First-principles data

| Crystal | System | Method | Remark | Order of magnitude, log10(k/s⁻¹), of the forward rate with zero-point vibrational energy correction at 125 °C | Order of magnitude, log10(k/s⁻¹), of the forward rate with zero-point vibrational energy correction at 400 °C |
|---|---|---|---|---|---|
| three-coordinated Si bonded to one Ge, one O and one Si near the interface of HfO2/SiO2 on Si0.75Ge0.25(001) biaxially strained to Si | 0.6 Å into the Si0.75Ge0.25 from interface 1, the upper (001) face of Si0.75Ge0.25 against SiO2, total charge 0, reaction: Si• + H2S → Si-SH + H | HISS + transition-state theory with a kT/h prefactor | one path at one site in one model; the released atom ends up bonded, not free; an end point may not be fully relaxed; more than one step, with one saddle converged; not checked against measurements | 6.7 | 9.5 |